DFT results

rev-vdW-DF2 run on SiCl3CH3 on Si-terminated TaSi2(10-12) (remark: this method missed its lab check) finished: adsorption energy (negative values indicate binding) = -0.43 eV, energy of formation from CH4(g), SiH4(g), HCl(g) and H2(g) = -2.81 eV
B2GP-PLYP-D3(BJ)//ωB97X-D3(BJ) run on H atom elimination from Si(O)H upon gas-phase electron capture to leave the SiO⁻ anion (remark: not checked against measurements) finished: 0 K thermochemical limit for the reaction = 0.85 eV
harmonic transition-state theory on rev-vdW-DF2 run on Cl transfer from adsorbed SiClF to the Ni/Si-terminated NiSi(010) surface (unit cell with b < a < c) to give SiF* and Cl* (remark: this method missed its lab check on barriers; the surface itself rearranges) finished: log10 of the forward rate constant in s⁻¹ at 200 °C = 8.3, log10 of the forward rate constant in s⁻¹ at 300 °C = 9.1, log10 of the forward rate constant in s⁻¹ at 400 °C = 9.6, log10(k_rev/s⁻¹) at 300 °C, per site at unit coverages = 5.9
r2SCAN+rVV10 run on polar orthorhombic (Pca21) Hf0.5Zr0.5O2 with Gd on 18.8% of the cation sites and compensating vacancies on 4.69% of the O sites, stress-free, one quasi-random Hf13Zr13Gd6O61 cell (remark: the polar phase is strongly distorted; a more distorted form of the stress-free polar phase is lower) finished: cell volume per cation = 34.78 Å3, ⟨δ_polar⟩ of the anions from fluorite sites = 0.186 Å